Computed values

LaBiSb4 [P21/m] / r2SCAN / compression modulus: 42 GPa
Co1 Ta1 Te1 [P4/nmm] / r2SCAN+rVV10 / density ρ: 10.26 g/cm3 / ΔE vs. competing phases: 373 meV/atom / energy of cohesion: 5.23 eV atom⁻¹ / N(E$_F$): 0.71 per eV per atom
Cl6 Rb2 Si1 [Fm$\bar{3}$m] / r2SCAN+rVV10 / cell volume per atom: 25.6 A^3/atom
Fe1 Na2 P1 [P4/nmm] / r2SCAN / density ρ: 2.55 g/cm3 / energy of cohesion: 2.88 eV atom⁻¹ / N(E$_F$): 0.246 per eV per atom